First-principles data

Calculations on an O atom (bonded to 2 Ga and 1 Zn; 3.35 Å from the defect) at an O vacancy (charge 0; the missing O was bonded to 1 Ga and 3 Zn; nearest metals Zn at 1.5 Å, Zn at 1.6 Å, Zn at 1.9 Å, Ga at 1.9 Å and Zn at 3.7 Å) in amorphous Ga-Zn oxide (Ga:Zn = 1:1) with LAK on r²SCAN geometries (remark: such values missed their lab check; a learned potential made the glass) yield a ¹⁷O quadrupolar coupling constant C_Q of 4.66 MHz. With DFT (r2SCAN), we obtain for an O atom (bonded to 2 In and 1 Ga at 1.85 to 2.24 Å) in amorphous In-Ga-Zn oxide (In:Ga:Zn = 10:1:1) (defect-free, quenched sample 5) (remark: such values missed their lab check; a learned potential made the glass) a ¹⁷O quadrupolar coupling constant C_Q of -2.93 MHz and an asymmetry ηQ of the quadrupole coupling tensor of 0.81. With DFT (r2SCAN), we obtain for an O atom (bonded to 4 In at 2.13 to 2.23 Å) in amorphous In-Ga-Zn oxide (In:Ga:Zn = 3:1:1) (defect-free, quenched sample 5) (remark: such values missed their lab check; a learned potential made the glass; the sign means little, as η is near 1) a ¹⁷O quadrupolar coupling constant C_Q of -1.59 MHz and an asymmetry ηQ of the quadrupole coupling tensor of 0.90. With DFT (r2SCAN), we obtain for an O atom (bonded to 1 In and 2 Ga; 2.33 Å from the defect) at an O vacancy (charge +2; the missing O was bonded to 4 In; nearest metals In at 2.2 Å, In at 2.4 Å, In at 2.6 Å, Ga at 2.7 Å and In at 2.8 Å) in amorphous In-Ga-Zn oxide (In:Ga:Zn = 2:3:1) (remark: such values missed their lab check; a learned potential made the glass) a ¹⁷O quadrupolar coupling constant C_Q of 4.45 MHz and an asymmetry ηQ of the quadrupole coupling tensor of 0.27. Calculations on an O atom (bonded to 3 In and 1 Zn at 2.00 to 2.22 Å) in amorphous In-Zn oxide (In:Zn = 5:1) (defect-free, quenched sample 7) with HSE06 on r²SCAN geometries (remark: such values missed their lab check; a learned potential made the glass) yield a ¹⁷O quadrupolar coupling constant C_Q of 1.54 MHz. With HSE06 on r²SCAN geometries, we obtain for an O atom (bonded to 2 Ga and 1 Zn; 1.67 Å from the defect) at an O vacancy (charge +2; the missing O was bonded to 2 Ga and 1 Zn; nearest metals Ga at 1.9 Å, Zn at 2.1 Å, Ga at 2.6 Å, Ga at 3.4 Å and Ga at 3.4 Å) in amorphous In-Ga-Zn oxide (In:Ga:Zn = 1:4:1) (remark: such values missed their lab check; a learned potential made the glass; includes a lasting rearrangement of the glass) a ¹⁷O quadrupolar coupling constant C_Q of 6.84 MHz. With HSE06 on r²SCAN geometries, we obtain for an O atom (bonded to 1 In, 1 Ga and 2 Zn; 2.62 Å from the defect) at an O vacancy holding two H (charge 0; as two H on metals; the missing O was bonded to 2 Ga and 2 Zn; nearest metals Zn at 1.9 Å, Ga at 2.0 Å, Ga at 2.1 Å, Zn at 2.4 Å and Zn at 3.4 Å) in amorphous In-Ga-Zn oxide (In:Ga:Zn = 1:3:2) (remark: such values missed their lab check; a learned potential made the glass) a ¹⁷O quadrupolar coupling constant C_Q of -2.81 MHz. Calculations on an O atom (bonded to 1 In and 2 Zn; to 2 In and 2 Zn without the defect; 2.28 Å from the defect) at an O vacancy holding two H (charge +2; as one H on metal and a hydroxyl; the missing O was bonded to 1 Ga and 3 Zn; nearest metals Zn at 1.9 Å, Zn at 2.0 Å, Zn at 2.3 Å, Ga at 3.1 Å and Zn at 3.4 Å) in amorphous InGaZnO_x (In/Ga/Zn molar ratio 2/1/3) with HSE06 on r²SCAN geometries (remark: such values missed their lab check; a learned potential made the glass) yield a ¹⁷O quadrupolar coupling constant C_Q of 3.76 MHz.